Within BEEF-vdW, neutral V_Cr in CrPd₂Au (space group P4/mmm) (32-atom cell, chemical potentials of the pure elements) (remark: doubtful: it includes the strain energy of another functional's geometry) is found to have a ΔE_f of 0.84 eV.